Hf1 O4 Zr1 in Pc, Al_Hf-Ga_Hf pair, polar orthorhombic phase, Hf and Zr in alternate (001) planes, charge -1, spin 1/2, about C1 symmetry, nucleus: Hf with 7 O at 2.05 to 2.30 Å, 3.59 Å from the atom with the most spin
functional: HSE06
remark: this charge is never the stable one; the isotropic part lacks core polarization
isotropic ¹⁷⁷Hf hyperfine coupling a: -7.33 MHz
axial ¹⁷⁷Hf hyperfine coupling b (A∥ = a + 2b): 0.50 MHz

a free-standing (010) film of 6 cation layers cut from polar orthorhombic (Pca21) ZrO2, polar axis c, 2×1 cell, bare, doped with 1 Si for Zr per 54 Å² cell, dopants in the second cation layer
functional: r2SCAN+rVV10
remark: this method missed its lab check
segregation energy from the film's middle (negative if favorable): -0.066 eV per Si

α-AlF3(01-12) with one added AlF3 unit, ligand transfer F* + AlCl(CH3)2 → CH3* + AlFCl(CH3), which hands CH3 to the added Al atom (originally bonded to 5 F; already with 1 CH3 in place of as many F), 1.92 nm² cell
functional: r2SCAN+rVV10
zero-point correction to the adsorption energy before reaction: 0.04 eV
zero-point correction to the reaction energy (from the separated reactants to the separated products): -0.01 eV

amorphous Ga-Zn-O with Ga:Zn = 5:1, O atom (bonded to 3 Ga; 3.36 Å from the defect) at an O vacancy (charge +2; the missing O was bonded to 3 Ga; nearest metals Ga at 1.8 Å, Ga at 1.9 Å, Ga at 2.6 Å, Ga at 3.2 Å and Ga at 3.3 Å)
functional: r²SCAN
remark: such values missed their lab check; a learned potential made the glass; includes a lasting rearrangement of the glass
quadrupole coupling C_Q of ¹⁷O: 5.26 MHz
field-gradient asymmetry η: 0.12

amorphous In-Ga-Zn oxide (In:Ga:Zn = 3:1:1), O atom (bonded to 2 In, 1 Ga and 1 Zn; 3.96 Å from the defect) at an O vacancy (charge 0; the missing O was bonded to 1 In and 2 Ga; nearest metals In at 1.5 Å, Ga at 1.6 Å, Ga at 2.4 Å, Zn at 2.7 Å and In at 3.4 Å)
functional: HSE06 on r2SCAN geometries
remark: such values missed their lab check; a learned potential made the glass; the sign means little, as η is near 1
quadrupole coupling C_Q of ¹⁷O: -2.89 MHz

layered hexagonal (held flat) AlN with Ca on 8.33% of the cation sites and Hf on 8.33% of the cation sites, clamped to the wurtzite phase's (0001) plane at +2% biaxial strain, one quasi-random Al40Ca4Hf4N48 cell
functional: PBEsol
remark: not checked against measurements
lattice constant a: 3.275 Å
lattice constant c: 4.427 Å

clean (2×2)-reconstructed AlN(000-1) with aluminum adatoms, reaction N2H4(g) → N2H3* + H* (dissociative adsorption; N2H3 goes to the Al adatom and H to the N rest atom) at an adatom and the nearest rest atom (bare Al and bare N), cell cross-section 1.00 nm² parallel to the surface
functional: transition-state theory on r2SCAN+rVV10
remark: this method missed its lab check on barriers
log10 of the rate constant of crossing the barrier in s⁻¹ (from the adsorbed state, 1100 °C): 10.8
log10 of the rate constant of crossing the barrier in s⁻¹ (from the adsorbed state, 1350 °C): 11.1
log10 of the rate constant of crossing the barrier in s⁻¹ (from the adsorbed state, 1600 °C): 11.3

4H-SiC, Fe_C defect, 4H, k-site C, charge +1, 1 unpaired electron, off-centre Fe in a vacancy–interstitial-like arrangement, no electron–phonon scattering from free carriers, averaged over directions
functional: r2SCAN + T-matrix and Boltzmann transport
remark: this method missed its lab check on dopants that give free carriers; the defect's scattering is probably a little low; leaves out scattering by the defect's spin or reorientation; may not be converged in the phonon mesh; rough, as it's largely extrapolated to long waves
lattice thermal conductivity at 300 K (1e21 defects/cm³): 57.2 W/(m K)

dissociation of SiH₃CH₃* into CH₃* and SiH₃* on the Si-terminated CoSi₂(111) slab precovered by CH₂CHCH₂ at 6.3 per nm², 1.12 nm² of surface per periodic cell
functional: harmonic transition-state theory on rev-vdW-DF2
remark: this method missed its lab check on clean surfaces' barriers; the surface itself rearranges; the barrier may be too high, as the path starts above the reactants' lowest state; a structure isn't fully relaxed; the layer rearranges into a higher form than its reference, and a lower one may exist; the search may have missed a lower arrangement of the layer; the barrier may be too low, as DFT didn't follow the whole path
log10 of the forward rate constant in s⁻¹ (200 °C): -23.5
log10 of the forward rate constant in s⁻¹ (300 °C): -17.4
log10 of the forward rate constant in s⁻¹ (400 °C): -13.1

zinc-blende GaP in F-43m, N on P's site next to O on P's site, charge 0, spin 1/2, about Cs symmetry, nucleus: P with 4 Ga at 2.35 to 2.38 Å, 5.51 Å from the atom with the most spin
functional: r2SCAN on HSE06 geometries
remark: the isotropic part lacks core polarization
isotropic ³¹P hyperfine coupling a: 43.9 MHz
axial ³¹P hyperfine coupling b (A∥ = a + 2b): 4.33 MHz

vacancy-compensated Ga-doped ZrO₂ (monoclinic, P21/c) with 6.25% Ga on cation sites and 1.56% vacancies on O sites, epitaxially strained to the (111) plane of the polar phase at +1% biaxial strain, in its own lowest-energy orientation, single Zr₃₀Ga₂O₆₃ SQS
functional: r2SCAN+rVV10
mean Bader charge of Zr: 2.67 e

an extra O atom in amorphous Mo2C, mean over cells, without zero-point energy
functional: PBEsol on rescaled r2SCAN geometries
remark: not checked against measurements; a most stable site has a host atom moved to another place, and a lower one may have been missed; for H in metallic glasses such barriers are mostly above the measured ones; a learned potential made the glass
activation energy of diffusion: 2.47 eV

zinc-blende ZnTe, Vac_Zn-Vac_Zn pair, charge-state-specific ground-state geometry
functional: r²SCAN
remark: the pair may not be bound; not checked against measurements
transition level above valence band (-2/-3): 0.72 eV
pressure coefficient of the transition level's height above the valence band (-2/-3): -52 meV/GPa
pressure coefficient of the transition level's depth below the conduction band (-2/-3): 153 meV/GPa

alpha-quartz GeO₂ in P3₁21, Al_Ge-Vac_O pair, charge 0, spin 1/2, about C1 symmetry, nucleus: O with 2 Ge at 1.74 to 1.76 Å, 1.76 Å from the atom with the most spin
functional: r2SCAN on HSE06 geometries
remark: in a test radical the isotropic part was over 25% off the all-electron value
isotropic ¹⁷O hyperfine coupling a: -81.7 MHz
axial ¹⁷O hyperfine coupling b (A∥ = a + 2b): -12.8 MHz

reconstructed C54 TiSi₂(001) slab with 11.5 N per nm² adsorbed, reaction N(g) → N(surface), simulation cell with a 1.57 nm² cross-section parallel to the surface
functional: r2SCAN+rVV10
remark: not checked against measurements; a rebuilt layer, which a real surface needn't reach
mean reaction energy (from zero up to this coverage): -6.50 eV

amorphous HfO2 between TaN(001) electrodes with 4.8 more O per nm², Ta atom (bonded to 1 H at 1.88 Å, 1 O at 2.06 Å and 5 N at 2.11 to 2.40 Å; bonded to the added H; 0.4 Å outside the electrode's outer plane) at H on O's site (1.9 Å into the amorphous HfO2 from the electrode's outer plane) in a stack
functional: PBEsol ΔSCF on r2SCAN geometries
remark: atoms' shifts narrowly missed their lab check; one small model of the interface; the stack has a lower, rebuilt form; includes a wider rearrangement of the stack; atoms move off their sites
core-level Ta 4f binding-energy shift (relative to the same atom without the defect): -0.48 eV
initial-state part of the Ta 4f shift (relative to the same atom without the defect): -0.48 eV
final-state (screening) part of the Ta 4f shift (relative to the same atom without the defect): 0.00 eV